First-principles data

| formula | space group | system | method | remark | result |
|---|---|---|---|---|---|
| V₃TiC₂P₂ | P3m1, trigonal | (112̄0) facet, thickness t = 7.6 Å | HSEsol | - | vacuum work function 4.48 eV |
| InCu₂Pd₃ | Cmmm, orthorhombic | (010) facet, thickness t = 6.2 Å | HSE06 hybrid DFT | - | vacuum work function 4.58 eV |
| AgPd₂Ti₂ | - | (100)-cut slab, thickness: approx. 15 Å, indexing: ordered cell, substitution: Ni for outermost Pd | r2SCAN meta-GGA | - | magnetic moment per atom 0.27 μ_B/atom |
| Hf6Sb2As | - | (10-10) film, about 13 Å thick (on the ordered crystal's own axes), with Ti for the outermost Hf | r2SCAN meta-GGA | - | magnetic moment per atom 0.30 μ_B/atom |
| molybdenum monophosphide | P3m1, trigonal | Al_{Mo} center, substituted fraction x = 1/18 | r2SCAN meta-GGA | - | substitution energy 2.38 eV |
| CoNbP | Pnma, orthorhombic | (010) facet, thickness t = 7.1 Å | vdW-DF-cx | doubtful: it includes the strain energy of another functional's geometry | surface energy σ 3.07 J m-2 |
| Ti3Zn2Ga | C2/m | Al substituting for Ga, 1 in 6 | BEEF-vdW | doubtful: it includes the strain energy of another functional's geometry | substitution energy 0.18 eV |
| Pd₉ZrHf₂ | P4/mmm, tetragonal | V_{Hf} (q = 0) center, 24-atom supercell, elemental reference states | PET-OMat-S (machine-learned potential) | - | E_form 3.73 eV |
| BeSrSbH | P3m1, trigonal | (112̄0) facet, thickness t = 16.8 Å | MS-PBEl | - | EA 2.81 eV |
| In3Ga2Al2Sb7 | Cm | neutral In vacancy (site 2 of 3), 42-atom cell | r2SCAN meta-GGA | doubtful: the moment doesn't fit the electron count, so bands are partly filled on this k-mesh | calculated E_LUMO − E_HOMO 0.000 eV |
| Al₅PtNiCo₂Ru | Amm2, orthorhombic | - | HSE06 hybrid DFT | doubtful: it includes the strain energy of another functional's geometry | heat of formation -0.72 eV atom⁻¹ |
| Pt4In | Imma | (001) surface, 20.8 Å film | r2SCAN meta-GGA | - | vacuum work function 4.65 eV |